We ran rev-vdW-DF2 on CH3NH2(ads) on Rh(111) (remark: this method missed its lab check) and found that its adsorption energy (negative if bound) is -1.34 eV and its formation energy (against CH4(g), NH3(g) and H2(g)) is -0.30 eV.
We ran RPBE//rev-vdW-DF2 on C2H2/δ-Ni2Si(100) (Ni-terminated, axes b < a < c) (remark: the same calculation in rev-vdW-DF2 missed its lab check) and found that its adsorption energy (negative if bound) is -1.43 eV and its formation energy (against CH4(g) and H2(g)) is 3.11 eV.
We ran r2SCAN+rVV10 on W(CO)6 adsorbed on a bare CoSi2(111) slab with a Si-Co-Si surface trilayer (molecular adsorption, coverage 0.91 nm⁻²) (remark: not checked against measurements; partly dissociated, with a bond stretched by over 18%; at best metastable, as a reacted form is lower in r2SCAN+rVV10) and found that its adsorption energy (negative if bound) is -0.95 eV.
We ran r2SCAN+rVV10 on O3 on the bare InP(110) surface (molecular adsorption, coverage 0.68 nm⁻²) (remark: this method missed its lab check; at best metastable, as a reacted form is lower in r2SCAN+rVV10) and found that its adsorption energy (negative if bound) is -1.54 eV.